r2SCAN meta-GGA predicts that the Ni-Nb compound NiNb4 (C2/m, no. 12) has a mean distance d_avg of the 8 nearest atoms from the Ni site of 2.765 Å.